amorphous SiO2 with 4.1 OH/nm², reaction [C4H12NSi]* + Ru(acac)2(CO)2 → [C4H12NSi]Ru(acac)2(CO)* + CO (Ru(acac)2(CO)2 = bis(acetylacetonato)dicarbonylruthenium) at a full inhibitor layer of bis(dimethylamino)dimethylsilane (bound by SiMe2(NMe2)2 + H* → SiC4H12N* + C2H7N; 2.1 per nm²), less one molecule per cell,, 1.45 nm² cell, gas at 10 Pa
functional: transition-state theory on HSE06-D3(BJ)//r²SCAN+rVV10
remark: not checked against measurements; one patch of a glass that a learned potential made; the reference layer relaxed to a lower form; the slab has a lower form; with estimated vibrations
base-10 logarithm of the per-site net rate in s⁻¹ at 150 °C, assuming no competing reactions: -19.1
base-10 logarithm of the per-site net rate in s⁻¹ at 250 °C, assuming no competing reactions: -16.0
base-10 logarithm of the per-site net rate in s⁻¹ at 350 °C, assuming no competing reactions: -14.0